crystal & symmetry & system & theory & remark & result & experiment \\
\hline
Ni$_2$CoFe$_6$Mn$_6$ & #8 & - & HISS & - & density of states N(E) averaged over approximately E$_F$ ± 0.4 eV 0.246 states/eV per atom; spin polarisation near the Fermi level 5.55 %; maximum local spin moment 3.673 μB & - \\
Au$_3$SbBi$_2$(100) & #63 & 13.6 Å film & AM05 & - & density of states N(E) averaged over approximately E$_F$ ± 0.2 eV 0.417 states/eV per atom & - \\
β1-AlCu$_3$ & #225 & Cu-site W (WCu) (next to 4 Al and 4 Cu), 1 in 24 & GGA-PBEsol & - & density of states N(E) averaged over approximately E$_F$ ± 0.4 eV 0.369 states/eV per atom & - \\
Sn$_3$InAg$_2$Zr$_2$ & #69 & - & r2SCAN+rVV10 & - & density of states N(E) averaged over approximately E$_F$ ± 0.4 eV 0.424 states/eV per atom; mixing enthalpy with respect to P4/mmm ZrAgIn$_2$ and P4/mmm ZrAgSn$_2$ -7.179 meV/atom & - \\
Al$_2$Ga$_3$P$_2$As$_3$ & #8 & neutral As-site vacancy (VAs) (next to 3 Al and 1 Ga), 30-atom cell & GGA-PBEsol & doubtful & total magnetic moment per cell 0.087 μB; maximum local spin moment 0.009 μB & - \\
LaSAt & #166 & S-site Cl (ClS), 1 in 8 & r2SCAN+D3(BJ) & - & lattice constant a 4.749 angstrom; lattice parameter c 33.81 angstrom; ⟨d⟩ from the doped site to its 4 NNs 3.009 angstrom; lattice volume change on a per-atom basis 0.494 % & - \\
Mg$_3$CaSr$_2$(110) & #123 & 8.6 Å film & r2SCAN+rVV10 & - & density of states N(E) averaged over approximately E$_F$ ± 0.2 eV 0.945 states/eV per atom & - \\
GeO2 & C2/m & - & HSE06 & - & formation energy -1.7 eV/atom & GeO2 (phase not stated): formation enthalpy -536.8 kJ/mol, or -1.855 eV/atom (298 K) \\
AlNb2W5 & Pm & - & r²SCAN & - & Debye temperature from elastic constants 346.1 K & - \\
AlMnCr(100) & #107 & 5.7 Å film & GGA-PBEsol & doubtful: the cell's symmetry or starting geometry may have kept it from a lower structure & work function 4.5 eV & - \\
Pd$_2$Sc$_2$Ge$_3$ & #63 & - & LDA & doubtful: it includes the strain energy of another functional's geometry & formation energy -0.8 eV/atom & - \\
TiTa2W2Mo4 & C2/m & (100) surface, 19.2 Å film & r²SCAN & - & average nearest-neighbor distance 2.678 angstrom; film thickness measured between the outermost atomic centers 18.18 angstrom; shortest interatomic distance 2.507 angstrom & - \\
In$_5$AuLa & #123 & In-site Al (AlIn) (12-fold site), 1 in 20 & r²SCAN & - & density of states N(E) averaged over approximately E$_F$ ± 0.4 eV 0.414 states/eV per atom & - \\
WYO$_4$ & #65 & neutral O-site vacancy (VO) (3-fold site), 24-atom cell & HSE06 & - & density of states N(E) averaged over approximately E$_F$ ± 0.4 eV 0.106 states/eV per atom & - \\
Al$_2$Mo$_2$V$_3$Nb & #5 & - & GGA-PBEsol & - & cell volume per atom 14 Å³/atom & - \\
MoW$_2$NbS$_8$ & #25 & W-site Ta (TaW) (site 2 of 2), 1 in 4 & PET-OMat-S (machine-learned potential) & doubtful: it includes the strain energy of another functional's geometry & substitution energy -0.9 eV & - \\
Sc$_5$PSe$_4$ & #87 & - & GGA-PBEsol & - & B$_0$ 90 GPa & - \\
SnHgSe2 & R3m & sheet, 1 layer & r2SCAN+D3(BJ) & - & cleavage energy 0.3 J/m^2 & - \\
Sn$_4$AgPt$_3$Ba$_2$ & #115 & neutral Sn-site vacancy (VSn) (site 3 of 3), 30-atom cell, from the pure elements & HSE06 & doubtful: it includes the strain energy of another functional's geometry & energy of formation 1.4 eV & - \\
Co$_2$TiSe$_3$ & #11 & - & r²SCAN & - & density of states N(E) averaged over approximately E$_F$ ± 0.4 eV 0.397 states/eV per atom; spin polarisation near the Fermi level -69.44 %; maximum local spin moment 1.859 μB & - \\
Pb$_4$Mg$_3$Se$_7$(100) & #12 & 8.3 Å film & HSE12 & doubtful: it includes the strain energy of another functional's geometry & surface energy 0.3 J/m^2 & - \\
Ti4CrAlN2 & P-6m2 & - & r²SCAN & - & cell volume per atom 13 Å³/atom & - \\
Zn$_5$Cd$_2$S$_7$ & #160 & neutral H interstitial defect (H$_{i}$), 42-atom cell & LDA & doubtful: the moment doesn't fit the electron count, so bands are partly filled on this k-mesh & total magnetic moment per cell 0.867 μB; maximum local spin moment 0.285 μB & - \\
PtCoSi$_2$(001) & #4 & 9.4 Å film & r²SCAN & - & surface energy 1.1 J/m^2 & - \\
Sb$_2$OS$_2$(110) & #36 & 11.1 Å film & GGA-PBEsol & - & surface energy 0.3 J/m^2 & - \\
Sc$_2$La$_5$Mg & #107 & neutral interstitial Mg (Mg$_{i}$), 32-atom cell, from the pure elements & BEEF-vdW & doubtful: it includes the strain energy of another functional's geometry & energy of formation 1.6 eV & - \\
In2Sb2S3Te3 & Pm & sheet, 1 layer & SevenNet-0 (machine-learned potential) & doubtful: it includes the strain energy of another functional's geometry & formation energy -0.3 eV/atom & - \\
AlGa$_2$Au$_3$(001) & #59 & 10.5 Å film & N12 & - & work function 3.9 eV & - \\
BiLaO$_3$(0001) & #148 & 9.9 Å film & SevenNet-l3i5 (machine-learned potential) & - & surface energy 0.8 J/m^2 & - \\
Al$_3$Ni$_2$CoZr$_3$ & - & film with its surfaces parallel to the (10-10) planes, about 12 Å thick (on the ordered crystal's own axes) & HSE06 & - & work function 3.7 eV & - \\
Ga$_2$Al$_3$InPAs$_5$ & #8 & - & PET-OMat-S (machine-learned potential) & - & B$_0$ 63 GPa & - \\
LaCuO3 & R-3c & P substituting for Cu, 1 in 8 & HSE06 & doubtful: the cells may differ in a second way, such as a distortion that only some of them made, so their differences needn't come from the stated change & density of states N(E) averaged over approximately E$_F$ ± 0.4 eV 0.064 states/eV per atom & - \\